Relaxed structures from a DFT study of Pt at the coincidence interface of Rh(111) with Al-terminated α-Al2O3(0001)

They can include metastable forms and reference structures, such as a clean host or a free molecule. Learned potentials proposed many of the starting structures, and made any amorphous part.

A slab (Al32O48PtRh83), relaxed in r2SCAN with the first 28 atoms held:
164
Lattice="8.0621 4.6547 0 -8.0621 4.6547 0 0 0 35.74" pbc="T T F"
O 1.308 0.843 13.251
O 2.65 3.039 13.251
O 0.077 3.103 13.251
O -2.723 3.17 13.251
O 5.34 3.17 13.251
O -3.954 5.43 13.251
O -1.381 5.367 13.251
O 4.108 5.43 13.251
O 6.681 5.367 13.251
O 1.308 5.497 13.251
O 2.65 7.694 13.251
O 0.077 7.757 13.251
Al -1.342 2.328 13.843
Al -5.373 4.655 13.843
Al 2.689 4.655 13.843
Al -1.342 6.983 13.843
Rh 0.012 1.548 16.164
Rh 2.687 1.564 16.164
Rh -4.019 3.876 16.164
Rh -1.344 3.891 16.164
Rh 1.336 3.872 16.164
Rh 4.043 3.876 16.164
Rh 6.718 3.891 16.164
Rh -2.695 6.199 16.164
Rh 0.012 6.203 16.164
Rh 2.687 6.219 16.164
Rh 5.367 6.199 16.164
Rh 1.336 8.527 16.164
Al 0.002 0.001 6.5
Al -4.03 2.328 6.5
Al 4.033 2.328 6.499
Al 0.001 4.656 6.5
O 2.576 1.532 6.708
O 0.039 1.66 6.708
O 1.419 3.792 6.708
O -1.455 3.858 6.707
O 6.607 3.859 6.708
O -3.991 3.988 6.707
O 4.07 3.987 6.708
O -2.611 6.12 6.707
O 5.45 6.12 6.708
O 2.576 6.186 6.708
O 0.04 6.315 6.708
O 1.42 8.447 6.707
Al -1.342 2.328 7.623
Al -5.373 4.655 7.623
Al 2.689 4.655 7.623
Al -1.342 6.983 7.623
Al 1.345 2.328 7.876
Al -2.686 4.655 7.876
Al 5.376 4.655 7.876
Al 1.345 6.983 7.876
O -1.342 0.876 8.885
O -2.6 3.054 8.885
O -0.085 3.055 8.885
O -5.373 3.203 8.885
O 2.689 3.203 8.885
O -6.631 5.381 8.885
O -4.116 5.382 8.885
O 1.431 5.381 8.885
O 3.946 5.382 8.885
O -1.342 5.531 8.885
O -2.6 7.708 8.885
O -0.085 7.709 8.885
Al 0.001 0.001 9.773
Al -4.03 2.328 9.773
Al 4.032 2.328 9.773
Al 0.001 4.655 9.773
Al -1.342 2.328 10.22
Al -5.373 4.655 10.22
Al 2.689 4.655 10.22
Al -1.342 6.983 10.22
O 0.011 1.448 11.091
O 2.774 1.613 11.091
O -4.02 3.776 11.091
O 4.042 3.776 11.091
O -1.257 3.94 11.091
O 1.25 3.923 11.09
O 6.805 3.94 11.091
O 0.011 6.103 11.09
O -2.781 6.251 11.091
O 2.774 6.268 11.091
O 5.281 6.251 11.091
O 1.25 8.578 11.091
Al 1.345 2.328 12.083
Al -2.686 4.655 12.083
Al 5.376 4.656 12.083
Al 1.345 6.983 12.083
Al 0.001 0.001 12.347
Al -4.03 2.328 12.347
Al 4.033 2.328 12.347
Al 0.001 4.655 12.347
Rh -1.343 0.789 18.323
Rh -5.375 3.116 18.325
Rh -2.677 3.095 18.323
Rh -0.012 3.098 18.325
Rh 2.688 3.116 18.325
Rh -6.708 5.422 18.325
Rh -4.044 5.425 18.325
Rh -1.343 5.443 18.325
Rh 1.353 5.422 18.325
Rh 4.019 5.425 18.323
Rh -2.677 7.749 18.325
Rh -0.012 7.752 18.325
Rh -1.345 2.326 20.513
Rh 1.342 2.327 20.496
Rh 4.03 2.326 20.497
Rh -5.376 4.654 20.514
Rh -2.689 4.653 20.495
Rh -0.001 4.654 20.497
Rh 2.687 4.654 20.513
Rh 5.373 4.654 20.495
Rh 8.06 4.654 20.495
Rh -1.345 6.981 20.514
Rh 1.342 6.981 20.496
Rh 4.03 6.981 20.496
Rh 0 1.55 22.704
Rh 2.687 1.551 22.706
Rh -4.031 3.879 22.704
Rh -1.345 3.879 22.704
Rh 1.34 3.877 22.71
Rh 4.03 3.878 22.704
Rh 6.719 3.879 22.704
Rh -2.688 6.209 22.71
Rh -0.001 6.206 22.706
Rh 2.686 6.205 22.704
Rh 5.374 6.206 22.705
Rh 1.345 8.531 22.71
Rh -1.343 0.775 24.907
Rh 1.344 0.776 24.911
Rh -5.375 3.103 24.913
Rh -2.687 3.103 24.907
Rh -0.001 3.102 24.913
Rh 2.688 3.103 24.911
Rh 5.375 3.103 24.913
Rh -4.033 5.429 24.911
Rh -1.343 5.43 24.911
Rh 1.344 5.43 24.911
Rh 4.029 5.429 24.907
Rh -0.002 7.756 24.911
Rh -1.341 2.329 27.078
Rh 1.343 2.327 27.088
Rh 5.374 4.649 27.071
Rh -5.377 4.654 27.094
Rh -2.688 4.652 27.084
Rh 0 4.653 27.088
Rh 2.688 4.655 27.091
Rh 8.059 4.655 27.085
Rh -4.031 6.981 27.088
Rh -1.345 6.981 27.094
Rh 1.342 6.982 27.088
Rh 4.026 6.983 27.072
Rh 0.009 1.55 29.244
Rh 2.684 1.549 29.239
Rh -4.041 3.887 29.244
Rh -1.341 3.887 29.244
Rh 1.341 3.877 29.24
Rh 4.021 3.866 29.245
Rh -2.69 6.204 29.24
Rh -0.003 6.204 29.239
Rh 2.672 6.203 29.245
Rh -1.341 8.52 29.244
Rh 1.34 8.532 29.24
Pt 5.371 6.204 29.314

A slab (Al32O48PtRh83), relaxed in r2SCAN with the first 28 atoms held:
164
Lattice="8.0621 4.6547 0 -8.0621 4.6547 0 0 0 35.74" pbc="T T F"
O 1.308 0.843 13.251
O 2.65 3.039 13.251
O 0.077 3.103 13.251
O -2.723 3.17 13.251
O 5.34 3.17 13.251
O -3.954 5.43 13.251
O -1.381 5.367 13.251
O 4.108 5.43 13.251
O 6.681 5.367 13.251
O 1.308 5.497 13.251
O 2.65 7.694 13.251
O 0.077 7.757 13.251
Al -1.342 2.328 13.843
Al -5.373 4.655 13.843
Al 2.689 4.655 13.843
Al -1.342 6.983 13.843
Rh 0.012 1.548 16.164
Rh 2.687 1.564 16.164
Rh -4.019 3.876 16.164
Rh -1.344 3.891 16.164
Rh 1.336 3.872 16.164
Rh 4.043 3.876 16.164
Rh 6.718 3.891 16.164
Rh -2.695 6.199 16.164
Rh 0.012 6.203 16.164
Rh 2.687 6.219 16.164
Rh 5.367 6.199 16.164
Rh 1.336 8.527 16.164
Al 0.002 0.001 6.5
Al -4.03 2.328 6.5
Al 4.033 2.328 6.499
Al 0.001 4.656 6.5
O 2.576 1.532 6.708
O 0.039 1.66 6.707
O 1.419 3.792 6.708
O -1.455 3.859 6.707
O 6.607 3.859 6.708
O -3.991 3.988 6.707
O 4.07 3.987 6.708
O -2.611 6.12 6.707
O 5.45 6.12 6.708
O 2.576 6.186 6.708
O 0.04 6.315 6.708
O 1.42 8.447 6.707
Al -1.342 2.328 7.623
Al -5.373 4.655 7.623
Al 2.689 4.655 7.623
Al -1.342 6.983 7.623
Al 1.345 2.328 7.876
Al -2.686 4.655 7.876
Al 5.376 4.655 7.876
Al 1.345 6.983 7.876
O -1.342 0.876 8.885
O -2.6 3.054 8.885
O -0.085 3.054 8.885
O -5.373 3.203 8.885
O 2.689 3.203 8.885
O -6.631 5.381 8.885
O -4.116 5.382 8.885
O 1.431 5.381 8.885
O 3.946 5.382 8.885
O -1.342 5.531 8.885
O -2.6 7.708 8.885
O -0.085 7.709 8.885
Al 0.001 0.001 9.773
Al -4.03 2.328 9.773
Al 4.032 2.328 9.773
Al 0.001 4.655 9.773
Al -1.342 2.328 10.22
Al -5.373 4.655 10.22
Al 2.689 4.655 10.22
Al -1.342 6.983 10.22
O 0.011 1.448 11.091
O 2.774 1.613 11.091
O -4.02 3.776 11.091
O 4.042 3.776 11.091
O -1.257 3.94 11.091
O 1.25 3.923 11.09
O 6.805 3.94 11.091
O 0.011 6.103 11.09
O -2.781 6.251 11.091
O 2.774 6.268 11.091
O 5.281 6.251 11.091
O 1.25 8.578 11.091
Al 1.345 2.328 12.083
Al -2.686 4.655 12.083
Al 5.376 4.655 12.083
Al 1.345 6.983 12.083
Al 0.001 0.001 12.347
Al -4.03 2.328 12.347
Al 4.033 2.328 12.347
Al 0.001 4.655 12.347
Rh -1.343 0.789 18.324
Rh -5.374 3.116 18.323
Rh -2.677 3.095 18.325
Rh -0.012 3.097 18.323
Rh 2.689 3.116 18.325
Rh -6.708 5.422 18.324
Rh -4.043 5.425 18.325
Rh -1.342 5.443 18.325
Rh 1.354 5.422 18.325
Rh 4.019 5.425 18.325
Rh -2.676 7.75 18.323
Rh -0.012 7.752 18.324
Rh -1.344 2.327 20.513
Rh 1.343 2.327 20.495
Rh 4.03 2.326 20.497
Rh -5.375 4.654 20.513
Rh -2.688 4.654 20.496
Rh 0 4.654 20.497
Rh 2.687 4.654 20.514
Rh 5.374 4.654 20.495
Rh -1.345 6.981 20.513
Rh 1.343 6.981 20.495
Rh 4.031 6.981 20.497
Rh 0 9.308 20.495
Rh -2.686 1.55 22.71
Rh 0.001 1.551 22.703
Rh 2.687 1.55 22.709
Rh -6.718 3.878 22.704
Rh -4.03 3.878 22.706
Rh -1.344 3.878 22.706
Rh 1.344 3.878 22.706
Rh 4.031 3.878 22.706
Rh 6.718 3.878 22.704
Rh -2.687 6.205 22.706
Rh 0 6.207 22.709
Rh 2.688 6.205 22.706
Rh -1.354 0.782 24.898
Rh -5.374 3.103 24.912
Rh -2.688 3.104 24.912
Rh 0 3.102 24.912
Rh 2.69 3.105 24.912
Rh -6.706 5.436 24.898
Rh -4.028 5.43 24.912
Rh -1.343 5.428 24.912
Rh 1.346 5.426 24.912
Rh 4.028 5.43 24.912
Rh 0 7.744 24.898
Rh -2.686 7.757 24.912
Rh -1.351 2.339 27.098
Rh 1.352 2.339 27.092
Rh -5.359 4.654 27.099
Rh -2.687 4.654 27.092
Rh 0 4.653 27.091
Rh 2.688 4.653 27.098
Rh 5.36 4.654 27.092
Rh -4.03 6.981 27.091
Rh -1.351 6.968 27.099
Rh 1.351 6.968 27.092
Rh 4.031 6.981 27.091
Pt 0 9.308 27.086
Rh -4.032 3.877 29.249
Rh -1.345 3.877 29.249
Rh 1.344 3.877 29.249
Rh 4.029 3.877 29.249
Rh -5.376 6.204 29.247
Rh -2.688 6.203 29.25
Rh -0.001 6.205 29.246
Rh 2.686 6.203 29.249
Rh 5.375 6.204 29.246
Rh -0.002 1.564 29.263
Rh -1.358 8.523 29.263
Rh 1.356 8.524 29.263
